Calculated properties

| Compound | Space group | System | Theory | Remark | Result |
|---|---|---|---|---|---|
| wurtzite gallium nitride | - | interstitial cobalt atom, charge +1, spin 1, about C3v symmetry, nucleus: Ga with 4 N at 1.94 to 1.96 Å, 3.81 Å from the atom with the most spin, mean of 3 alike | DD-PBE0 on HSE06 geometries | - | e²qQ/h for ⁶⁹Ga -2.99 MHz; local spin population from Voronoi analysis 0.001 electrons |
| beta-Ga2O3 | C2/m | C on O's site next to interstitial H, charge 0, spin 1/2, on the O site with 3 Ga at a mean 1.91 Å, about Cs symmetry, nucleus: Ga with 5 O at 1.94 to 2.08 Å and 1 C at 2.09 Å, 2.09 Å from the atom with the most spin, mean of 2 alike | hybrid DFT (HSE06) | this charge is never the stable one | e²qQ/h for ⁶⁹Ga -9.98 MHz; quadrupolar asymmetry parameter η_Q 0.87; local spin population from Voronoi analysis 0.054 electrons; atomic s spin population ρ_s (PAW sphere) 0.011 electrons; l = 1 component of the spin population in the atom's PAW sphere 0.029 electrons; d-orbital spin population in the atom's PAW sphere 0.018 electrons |